DFT results

formula; symmetry; case; functional; remark; result
reactant complex of the gas-phase abstraction Cu(iPr-amd) + OH → Cu(CH3CH(CH2)NC(CH3)NCH(CH3)CH3) + H2O; -; "doublet; iPr-amd: N,N'-diisopropylacetamidinate"; r²SCAN-D4//ωB97X-D3(BJ); not checked against measurements; relative enthalpy ΔH at 298 K (isolated reactants taken as zero) -325.0 kJ mol⁻¹
SiO2(101) (α-cristobalite, 4.9 single silanols/nm²); -; "gain peak (mostly the Si-H stretch of SiH2 bonded to two O; the lower in wavenumber of 2 such) in the infrared difference spectrum (after less before, reacting groups only, field normal to the surface, 20 cm-1 line width) of the step O-SiH2I* + H2O → O-SiH2(OH)* + HI (earlier: SiH2I2 binds at O-H and loses I as HI), cell covering 1.6 square nanometres"; r²SCAN+rVV10; "not checked against measurements; the product may have lower forms"; gain in integrated IR intensity per cell, taken as that of one line of matching height 27 km/mol
H_i defect in amorphous In-Ga-Zn oxide, cation ratio In:Ga:Zn = 4:2:3; -; 168-atom cell, configuration 5, Fermi energy at the conduction band edge, ½H2 reference; HSE06 (relaxed in HSE06); "a learned potential made the glass; not checked against measurements; includes a lasting rearrangement of the glass"; formation energy of a hydroxyl with two nearby trapped electrons at the most stable site in charge state -1 0.34 eV
a-Al2O3 (7.2 OH/nm²); -; "reaction O-H* + HfCl4 → O-HfCl3* + HCl at a full inhibitor layer of acetylacetone (enol) (bound by Hacac + OH* → C5H7O2* + H2O; 3.6 per nm²), 10 Pa gas pressure, 1.11 nm² cell"; transition-state theory on optB88-vdW//r²SCAN+rVV10; "not checked against measurements; one patch of a glass that a learned potential made; the slab has a lower form; with estimated vibrations"; "common logarithm of the net per-site reaction rate in s⁻¹ at 150 °C, competition from other reactions ignored -14.5; common logarithm of the net per-site reaction rate in s⁻¹ at 250 °C, competition from other reactions ignored -9.3; common logarithm of the net per-site reaction rate in s⁻¹ at 350 °C, competition from other reactions ignored -5.9"
self-trapped-hole peroxide state (q = +2) in a-In-Ga-Zn-O with In:Ga:Zn = 10:1:1; -; on atoms within a few Å of an O site at the top of the valence band, originally bonded to Ga at 1.90 Å, Zn at 2.07 Å, In at 2.20 Å, In at 2.27 Å; DD-PBE0; "a learned potential made the glass; not checked against measurements, and a related check on crystals missed; a single hole may be bound too weakly; one site in one model"; U_eff -1.00 eV
m-HfO2 (111) slab in vacuum (P21/c, 8 cation layers); -; relaxed in-plane lattice parameters, as-cut surface areas, clean surfaces; one-shot HSE06 on r²SCAN+rVV10 orbitals and geometries; "this method missed its lab check; the k-mesh can miss a band edge"; ionisation energy I from bulk Ev (mean of top and bottom faces) 8.11 eV
hexagonal GaN; -; As_Ga, +2 charge state, excluding phonon scattering by free carriers, isotropic average; HSE06 (partly with r²SCAN force constants) + T-matrix and Boltzmann transport; "the same calculation in r2SCAN missed its lab check on dopants that give free carriers; the defect's scattering is probably a little low"; "lattice thermal conductivity (LTC) with 1 × 10^17 defects/cm^3 at room temperature 238 W m-1 K-1; 300 K lattice thermal conductivity at a defect density of 1E18 cm-3 237 W m-1 K-1; phonon thermal conductivity at room temperature and a defect density of 1 × 10¹⁹ cm⁻³ 227 W m-1 K-1; phonon thermal conductivity at room temperature and a defect density of 1 × 10²⁰ cm⁻³ 178 W m-1 K-1; lattice thermal conductivity κL (300 K, 1e21 defects/cm³) 103 W m-1 K-1"
(112) facet of tetragonal MoSi2, Si-terminated, with adsorbed PF3; -; 1.24 nm² of surface per periodic cell; rev-vdW-DF2; -; "work function at a coverage of 0.8 per nm² 4.78 eV; mean Bader charge per adsorbate at 0.8 per nm² -0.28 e; work function at a coverage of 1.6 per nm² 4.58 eV; mean Bader charge per adsorbate at 1.6 per nm² -0.22 e; work function at a coverage of 2.4 per nm² 4.58 eV; mean Bader charge per adsorbate at 2.4 per nm² -0.24 e"
NH3 on clean NiAl(110); -; undissociated, 1.08 molecules/nm²; r²SCAN+rVV10; this method missed its lab check; adsorption energy E_ads (negative = exothermic) -0.97 eV
clean W(100); -; one impact of a neutral 15 eV He atom, incidence along the surface normal, impact parameters of 1.81 Å and 1.89 Å with respect to two first-layer W atoms, surface temperature 0 K, depth counted downward from the top host atom; r²SCAN molecular dynamics; one trajectory, not a mean; kinetic energy (KE) of the substrate atoms at a simulation time of 301.3 fs 2.96 eV
thermal ALD of CoSi2 on Si-terminated CoSi2(111) using Co(acac)2 followed by SiH4 and then H2; -; doses: 10 Pa for 2 s then 100 Pa for 10 s then 100 Pa for 10 s, with 5 s purges, acac: acetylacetonate; a mean-field microkinetic model on r²SCAN+rVV10//rev-vdW-DF2 (worse than guessing on published processes); "this model missed its lab check; growth from the precursor alone may be false; the model has no sink for the precursor's carbon, so any that stays limits growth; the precursor may be bound too weakly, as this method favours another spin; saturation is unsure, as dense layers rebuild the surface; no growth of CoSi2, with solid SiO2 favoured; that may be false, as this functional puts deposition too far uphill; not yet steady"; "net areal density of Co atoms added per cycle at 200 °C 0.017 atoms/nm²; net areal density of Si atoms added per cycle at 200 °C 0.033 atoms/nm²"
gaseous MoCl5(NHtBu); -; name: (tert-butylamido)pentachloromolybdenum; ωB97M-V//ωB97X-D3(BJ); "not checked against measurements; the neutral has a lower form; the ion is at best metastable"; adiabatic ionization energy (rearranged cation) 7.87 eV
HfCp2Cl2 adsorbed on Si(100)-(2×1), with one OH and one H on each dimer, and every OH on the same side of the row; -; undissociated, 0.85 molecules/nm²; r²SCAN+rVV10; -; "adsorbate net charge from Bader analysis 0.03 e; VL shift upon adsorption -0.23 eV"
the reaction cyclo[CCCH(O)CHCHCH]* → CHCHCHCCCHO* on Mo(110); -; -; optB88-vdW//rev-vdW-DF2; not checked against measurements; ΔE_rxn (species adsorbed separately) -0.74 eV
Ti; P63/mmc; bound vacancy–nitrogen pair, N adjacent to 6 Ti, relative to the vacancy-free host and N2 gas; RPBE on rescaled r²SCAN geometries; "not checked against measurements; a site further from the vacancy may bind it more"; "heat of solution without zero-point correction -1.22 eV; solution energy including r2SCAN zero-point energy -1.19 eV"
gas-phase dissociation MoO2Cl(OMe) → MoO2(OMe) + Cl; -; -; PBE0-D3(BJ)//ωB97X-D3(BJ); not checked against measurements; bond dissociation energy D_0 4.29 eV
zinc-blende GaP; F-43m; Cl on P's site; DD-RSH-CAM; "a charge may not be stable; a further charge may be stable"; lower limit of the stable charge states -2 e
amorphous 3:2:1 indium-gallium-zinc oxide; -; "O atom (neighbours In at 2.05 Å (which has 5 O), In at 2.11 Å (4 O), In at 2.16 Å (5 O), Zn at 2.42 Å (4 O); 2.49 Å from the defect) at an O vacancy holding one H (charge 0; as H on metal; the missing O was bonded to 1 In, 1 Ga and 1 Zn; nearest metals Zn at 1.9 Å, Ga at 1.9 Å, In at 2.2 Å, Ga at 3.3 Å and Ga at 3.8 Å)"; r2SCAN meta-GGA; "a learned potential made the glass; this form is never the stable one in HSE06"; "site-projected s spin magnetisation (PAW sphere) 0.006 electrons; spin-up minus spin-down p occupancy of the atom's PAW sphere 0.068 electrons"
amorphous 1:1:2 indium-gallium-zinc oxide; -; "In atom (neighbours O at 2.13, 2.14, 2.30, 2.33 and 2.35 Å; nearest metal Zn at 2.92 Å; 2.11 Å from the defect) with the most spin in its sphere at an O vacancy (charge +1; the missing O was bonded to 2 In and 2 Zn; nearest metals Zn at 2.0 Å, In at 2.1 Å, In at 2.3 Å, Zn at 2.4 Å and In at 3.2 Å)"; HSE06 on r²SCAN geometries; "not checked against measurements; a learned potential made the glass; this method's Ga and In couplings were 30 to 70% too small in two measured radicals; the isotropic part lacks core polarization; this form is never the stable one in HSE06"; "isotropic hyperfine constant A_iso of ¹¹⁵In 2561 MHz; weakest principal hyperfine coupling to the indium-115 nucleus 2503 MHz; principal ¹¹⁵In hyperfine coupling constant of intermediate magnitude 2504 MHz; largest-magnitude eigenvalue of the In-115 hyperfine matrix 2677 MHz"
adsorbed CH3 on the Si-terminated (011) facet of PtSi (axes chosen so that b < a < c); -; -; rev-vdW-DF2; this method missed its lab check; "E_ads (negative if bound) -3.03 eV; formation energy relative to CH4(g) and H2(g) -0.57 eV"
ZrB2; P6/mmm; Ru diffusion by exchange with a vacancy, replacing zirconium, paired with a vacancy on the Zr sublattice, rich limits from elemental solids or vacancy formation energy falling to zero, secondary compounds ignored; PBEsol on r²SCAN geometries; "the same calculation in r2SCAN missed its lab check; may not be converged with the cell's size; an upper bound; diffusion in real samples may be far faster"; "diffusion activation energy at the equilibrium vacancy concentration under Zr-rich conditions 10.33 eV; diffusion activation energy at the equilibrium vacancy concentration under B-rich conditions 7.08 eV"
(31-43) boundary between twin-related grains of WC in the WC crystal structure; -; -; r2SCAN meta-GGA; not checked against measurements; "GB energy 3.617 J m-2; GB excess volume per unit area 0.24 Å"
(110) face of germanium capped with hydrogen atoms; -; "reaction BCl3(g) + H* → BCl2* + HCl(g) (exchange with a surface group; the two bonds swap partners) at a surface Ge atom, cell cross-section 1.36 nm² parallel to the surface"; transition-state theory on rev-vdW-DF2//r²SCAN+rVV10; not checked against measurements; "base-10 logarithm of the per-site rate (s⁻¹, per free site) of barrier crossing from the gas at 1 Torr and 300 °C -9.7; base-10 logarithm of the per-site rate (s⁻¹, per free site) of barrier crossing from the gas at 1 Torr and 400 °C -7.9; base-10 logarithm of the per-site rate (s⁻¹, per free site) of barrier crossing from the gas at 1 Torr and 500 °C -6.6; log10 of the rate constant in s⁻¹ from the adsorbed state at 300 °C -1.2; log10 of the rate constant in s⁻¹ from the adsorbed state at 400 °C 0.8; log10 of the rate constant in s⁻¹ from the adsorbed state at 500 °C 2.3"
the gas-phase ligand exchange ReCl5 + Si2H6 → ReHCl4 + SiH3SiH2Cl; -; -; ωB97X-D3(BJ); -; "r(Re–Cl) of the reacting bond in the first reactant 2.29 Å; MBO(Re–Cl) for the reacting bond in the first reactant 1.04; Hirshfeld charge of Re in the first reactant 0.46 e; bond distance d(Si–H) (reactant 2, reacting bond) 1.49 Å; BO_Mayer(Si–H) of the reacting bond in reactant 2 0.95; Hirshfeld atomic charge of Si at the reaction center in reactant 2 0.2 e"
polar orthorhombic (Pca21) ZrO2; -; (111)-oriented film, +3% biaxial strain; DFT-LDA; not checked against measurements; "⟨ε^S⟩, static relative permittivity 29.4; static relative permittivity εr along the film normal at constant strain 28.6; ε∞ (mean) 5.48; static relative permittivity εr along the long axis a at constant strain 22.9; ε22^S (static) 31.7; polar-axis (c) static dielectric constant, strain-clamped 33.6"
the reaction Ta(NH2)I2* → Ta(NH2)I* + I* on N-terminated ε-TaN(10-11); -; -; r²SCAN+rVV10//rev-vdW-DF2; the same calculation in rev-vdW-DF2 missed its lab check; activation barrier relative to the adsorbed reactant 0.10 eV
amorphous Al2O3 film with TiN(001) top and bottom electrodes and 5.2 × 10¹⁴ cm⁻² of extra oxygen; -; "N atom (bonded to 1 N at 1.35 Å and 3 Ti at 1.94 to 2.20 Å; bonded to the added N; in the electrode's outer plane) at interstitial N (1.0 Å outside the electrode's outer plane) in a stack"; LAK ΔSCF on r²SCAN geometries; "atoms' shifts narrowly missed their lab check; one small model of the interface; the stack has a lower, rebuilt form; includes a wider rearrangement of the stack; atoms move off their sites"; change in the same atom's N 1s binding energy on introducing the defect 1.39 eV
In2O3 (amorphous); -; O atom (neighbours In at 2.07 Å (which has 5 O), In at 2.11 Å (5 O), In at 2.14 Å (6 O)), no defects, quench #3, broadening = 1 eV, energy calibrated to expt. ZnO peak; r²SCAN with half a core hole; "not checked against measurements; a learned potential made the glass"; "σ_peak (O K-edge absorption, 1st of 3 peaks) 0.89 Mb; O K-edge XANES peak height (absolute cross section, 2nd of 3 peaks) 0.83 Mb; O K-edge XAS peak height (absolute cross section, 3rd of 3 peaks) 0.87 Mb"
4H-SiC:Sn (P63mc, 1.56% of Si sites, [Sn] = 7.6×10²⁰ cm⁻³); -; periodically repeated neutral dopants, h site coordinated by 4 C, r2SCAN lattice constants of the pristine host, site symmetry 3m, no SOC; LAK on r²SCAN geometries; "not checked against measurements; another form is close in energy, and other methods may prefer it"; Ω_cell × rms electron–dopant matrix element Mkk′ for k and k′ 1.18 Å⁻¹ apart at 0.00 eV from the band edge 10 eV Å³
phosphosilicate glass (PSG) with P:Si = 1:8 (Si32P4O74 model); -; reaction P=O + HF → P(F)-OH of one molecule with one P=O bond, at one 1.45 Å bond picked for a low transition state, with the attacked P bonded to 4 O, and the double bond's O to 1 P, in the product; r²SCAN+rVV10; the glass is a bond-switching model; "Bader charge on the attacked P atom 3.80 e; double-bond O Bader charge -1.38 e; Bader charge q of the F from the incoming molecule -0.82 e; QTAIM charge of the transferred H atom 0.66 e"
ZnEt2 adsorbed on hydroxylated β-Ga2O3(010), with 5.8 terminal OH and 5.8 bridging OH per nm²; -; coverage 0.73 per nm², intact; ωB97M-V//r²SCAN+rVV10; not checked against measurements; adsorption energy E_ads (negative = exothermic) -1.00 eV
gas-phase DEA reaction SnF3Br + e⁻ → SnF3⁻ + Br; -; -; ωB97M-V//ωB97X-D3(BJ); not checked against measurements; thermochemical threshold Eth(0 K) -1.17 eV